{"formula": "ZrOS", "sg": "P213", "xc": "rev-vdW-DF2", "total magnetic moment per atom [μB per atom]": 0.00}
{"formula": "KLiAl2Sb2", "sg": "P-6m2, hexagonal", "xc": "r2SCAN+rVV10", "total magnetic moment per atom [μB per atom]": 0.00}
{"formula": "(HF)3(NF3)", "sg": "R3, rhombohedral", "xc": "rev-vdW-DF2", "total magnetic moment per atom [μB per atom]": 0.00}
{"formula": "LaV2B6", "sg": "Immm, orthorhombic", "xc": "PBE", "total magnetic moment per atom [μB per atom]": 0.00}
{"formula": "MoSe2", "sg": "C2/m", "xc": "HSE06+D3", "total magnetic moment per atom [μB per atom]": 0.00}
{"formula": "ScHI2", "sg": "R3m, rhombohedral", "xc": "r2SCAN+D4", "total magnetic moment per atom [μB per atom]": 0.00}
{"formula": "CaAuCd2", "sg": "Cmcm, orthorhombic", "xc": "r2SCAN", "total magnetic moment per atom [μB per atom]": 0.00}
{"formula": "BiSe", "sg": "P4/nmm, tetragonal", "xc": "r2SCAN+rVV10", "total magnetic moment per atom [μB per atom]": 0.00}